r²SCAN gives an O atom (bonded to 1 In and 2 Zn; to 2 In and 2 Zn without the defect; 2.52 Å from the defect) at an O vacancy holding one H (charge -1; as H on metal; the missing O was bonded to 1 In, 1 Ga and 2 Zn; nearest metals Ga at 1.9 Å, In at 2.2 Å, Zn at 2.2 Å, Zn at 2.7 Å and Zn at 3.6 Å) in InGaZnO<sub>4</sub> (amorphous, quench rate = 270 K/ps) (remark: such values missed their lab check; a learned potential made the glass; it may ionize in a larger cell; metals trap two of the electrons, and in HSE06 such forms are almost never as stable as charge +1) a C_Q (e²qQ/h) of ¹⁷O of 3.90 MHz and an asymmetry η<sub>Q</sub> of the quadrupole coupling tensor of 0.51.